Simulation summary

the reaction CH2NH2* → CH2NH* + H* on Si-terminated C49-TiSi2(021) (axes a < c < b) by harmonic transition-state theory on r2SCAN+rVV10//rev-vdW-DF2 (remark: the same calculation in rev-vdW-DF2 missed its lab check on barriers; the surface itself rearranges) → log10 kf(200 °C) in s⁻¹ 1.8, log10 kf(300 °C) in s⁻¹ 3.7, log10 kf(400 °C) in s⁻¹ 5.1, lg(k_rev/s⁻¹) at 300 °C, site-normalised, unit coverages 2.9
initially bare Al(110), after adsorbing 17.8 F per nm², 0.90 nm² cell by r2SCAN+rVV10 (remark: a rebuilt layer, which a real surface needn't reach) → mean Bader charge before the modification, lifted surface Al bonded to 6 F of the added atoms -0.07 e, mean Al–Al back-bond length before modification (intact bonds, lifted surface Al bonded to 6 added F) 2.820 Å, bond length d_avg after modification (unbroken backbonds to Al neighbors, lifted surface Al coordinated to 6 added F) 2.823 Å